{"formula": "orthorhombic ScTi3", "sg": "Pmmn, No. 59", "xc": "r2SCAN", "average partial charge on scandium by Bader partitioning [e]": 1.16, "average partial charge on titanium by Bader partitioning [e]": -0.39}
{"formula": "RbTlCr2O8", "sg": "P-3", "xc": "r2SCAN", "splitting of the top two valence bands [eV]": 0.00}
{"formula": "tetragonal Ca4Cd3In", "sg": "I4/mmm, No. 139", "xc": "r2SCAN", "abs(CQ) for In [MHz]": 40.1, "position of the highest-frequency peak in the indium NQR spectrum [MHz]": 6.68}
{"formula": "cubic MnPuF6", "sg": "Fm-3m, No. 225", "xc": "r2SCAN+U", "me* (DOS) [mₑ]": 7.8, "NC (300 K) [cm^-3]": 5.4e+20, "gap to the next-higher conduction band in the same spin channel [eV]": 0.05, "energy of the opposite-spin conduction band minimum above the CBM [eV]": 1.92, "mdh* [mₑ]": 38, "300 K effective density of valence-band states NV [cm^-3]": 6e+21}